DFT results

* 4H-SiC (P63mc), Al on Si's site next to Al on Si's site, 4H polytype, charge -1, spin 1/2, on the hexagonal site of Si and the hexagonal site of Si, about Cs symmetry, nucleus: Si with 4 C at 1.85 to 1.90 Å, 3.57 Å from the atom with the most spin, mean of 4 alike: PBEsol on HSE06 geometries Voronoi atomic spin population ρ 0.001 electrons
* hexagonal lanthanum(III) oxide, O vacancy complexed with an Y dopant on a La site, charge -1, spin 1/2, on the O site with 6 La at a mean 2.73 Å, about C1 symmetry, nucleus: La with 7 O at 2.31 to 2.77 Å, 3.96 Å from the atom with the most spin: HSE06 (remark: this charge is never the stable one; the defect's images may have set the spin's place) Voronoi atomic spin population ρ 0.006 electrons, d-orbital spin population in the atom's PAW sphere 0.003 electrons, f-electron spin density integrated over the atomic PAW sphere 0.002 electrons
* HfZrO4 (HZO) (Pc), Ag dopant on a Hf site, polar orthorhombic phase, Hf and Zr in alternate (001) planes, charge 0, spin 1/2, about C1 symmetry, nucleus: Zr with 7 O at 2.02 to 2.27 Å, 2.1 Å from the atom with the most spin: r2SCAN on HSE06 geometries Voronoi atomic spin population ρ -0.013 electrons
* monoclinic hafnium dioxide (P2_1/c), Sr dopant on a Hf site complexed with a N dopant on an O site, charge +2, spin 1/2, on the O site with 3 Hf at a mean 2.08 Å, about C1 symmetry, nucleus: Hf with 7 O at 2.02 to 2.24 Å and 1 N at 2.56 Å, 2.56 Å from the atom with the most spin: HSE06 Voronoi atomic spin population ρ 0.001 electrons
* silicon-I, substitutional Sn dopant complexed with a substitutional Se dopant, charge +1, spin 1/2, about C3v symmetry, nucleus: Si with 4 Si at 2.35 to 2.36 Å, 8.15 Å from the atom with the most spin, mean of 3 alike: HSE06 (remark: probably depends on the cell's size) Voronoi atomic spin population ρ 0.003 electrons, N_s↑ − N_s↓ in the atom's PAW sphere 0.001 electrons, p contribution to the site's PAW-sphere spin magnetisation 0.001 electrons
* zircon-type hafnium orthosilicate, Y dopant on a Hf site complexed with a P dopant on a Si site, charge -1, spin 1/2, about C1 symmetry, nucleus: Y with 8 O at 2.22 to 2.41 Å, part of the defect, 3.79 Å from the atom with the most spin: r2SCAN on HSE06 geometries (remark: this charge is never the stable one) Voronoi atomic spin population ρ 0.001 electrons
* monoclinic zirconium oxide (P2_1/c), vanadium dopant on a Zr site, charge +2, spin 1/2, about C1 symmetry, nucleus: Zr with 7 O at 2.01 to 2.32 Å, 2.15 Å from the atom with the most spin: DD-PBE0 on HSE06 geometries (remark: a lower, rearranged state exists) Voronoi atomic spin population ρ -0.013 electrons
* rutile SnO2 (P42/mnm), Cu on Sn's site, charge 0, spin 3/2, about C2v symmetry, nucleus: Sn with 6 O at 2.02 to 2.22 Å, 3.92 Å from the atom with the most spin, mean of 2 alike: r2SCAN on HSE06 geometries (remark: the ground state is unsure) Voronoi atomic spin population ρ -0.006 electrons